r2SCAN run on orthorhombic TlRa2Ca3Cu4O11 in Pmm2 finished: nearest-neighbour bond length d(Cu–O) = 1.91 Å, nearest-neighbour bond length d(Tl–O) = 2.10 Å, nearest-neighbour bond length d(Ca–O) = 2.38 Å, nearest-neighbour bond length d(Ra–O) = 2.76 Å
r2SCAN run on rhombohedral Au2GeTe in R-3m finished: nearest-neighbour bond length d(Au–Ge) = 2.68 Å, nearest-neighbour bond length d(Au–Te) = 2.90 Å
r2SCAN run on monoclinic Ca3ZrNb2N6 in C2/m finished: nearest-neighbour bond length d(Nb–N) = 2.19 Å, nearest-neighbour bond length d(Zr–N) = 2.24 Å, nearest-neighbour bond length d(Ca–N) = 2.41 Å
r2SCAN run on orthorhombic Ba4CuAg3 in Pmm2 finished: nearest-neighbour bond length d(Cu–Ag) = 2.81 Å, nearest-neighbour spacing d(Ag–Ag) = 2.94 Å, nearest-neighbour bond length d(Ba–Cu) = 3.33 Å, nearest-neighbour bond length d(Ba–Ag) = 3.36 Å
r2SCAN run on orthorhombic Pt2ZrGe in Cmcm finished: nearest-neighbour bond length d(Pt–Ge) = 2.50 Å, nearest-neighbour bond length d(Zr–Ge) = 2.82 Å
r2SCAN run on rhombohedral NaScNb(PO4)3 in R3c finished: nearest-neighbour bond length d(P–O) = 1.50 Å, nearest-neighbour bond length d(Nb–O) = 1.96 Å, nearest-neighbour bond length d(Sc–O) = 2.02 Å, nearest-neighbour bond length d(Na–O) = 2.45 Å
r²SCAN+rVV10 run on La6SiBi2Te3 in C2/m finished: nearest-neighbour bond length d(La–Si) = 3.05 Å, nearest-neighbour bond length d(La–Bi) = 3.24 Å, nearest-neighbour bond length d(La–Te) = 3.24 Å
r2SCAN run on tetragonal V5Cu4Si4 in I4/m finished: nearest-neighbour bond length d(Cu–Si) = 2.28 Å, nearest-neighbour bond length d(V–Si) = 2.44 Å
r²SCAN+rVV10 run on Ba2SrAg3Bi4 in P-4m2 finished: nearest-neighbour bond length d(Ag–Bi) = 2.81 Å, nearest-neighbour bond length d(Sr–Bi) = 3.19 Å, nearest-neighbour bond length d(Ba–Ag) = 3.77 Å
r²SCAN+U run on monoclinic KCe2NbO6 in C2/m finished: nearest-neighbour bond length d(Nb–O) = 1.84 Å, nearest-neighbour bond length d(Ce–O) = 2.35 Å, nearest-neighbour bond length d(K–O) = 2.60 Å
r2SCAN run on tetragonal Sr2IrSn8 in P4/mmm finished: nearest-neighbour bond length d(Ir–Sn) = 2.82 Å, nearest-neighbour spacing d(Sn–Sn) = 2.99 Å, nearest-neighbour bond length d(Sr–Sn) = 3.37 Å
r2SCAN run on hexagonal MgIn2As2 in P6_3/mmc finished: nearest-neighbour bond length d(In–As) = 2.69 Å, nearest-neighbour bond length d(Mg–As) = 2.85 Å
r2SCAN run on TlSc2PuO8 in Cmmm finished: nearest-neighbour bond length d(Pu–O) = 1.99 Å, nearest-neighbour bond length d(Sc–O) = 2.07 Å, nearest-neighbour bond length d(Tl–O) = 2.07 Å
r2SCAN run on rhombohedral YNi2CuGa4 in R-3m finished: nearest-neighbour bond length d(Ni–Ga) = 2.46 Å, nearest-neighbour bond length d(Cu–Ga) = 2.48 Å, nearest-neighbour bond length d(Y–Ga) = 2.95 Å
r2SCAN run on orthorhombic Sr2PtCuGa4 in Amm2 finished: nearest-neighbour bond length d(Cu–Ga) = 2.49 Å, nearest-neighbour bond length d(Pt–Ga) = 2.57 Å, nearest-neighbour bond length d(Sr–Pt) = 3.14 Å, nearest-neighbour bond length d(Sr–Cu) = 3.15 Å
r2SCAN run on orthorhombic Na5InO4 in Pmmn finished: nearest-neighbour bond length d(In–O) = 2.07 Å, nearest-neighbour bond length d(Na–O) = 2.29 Å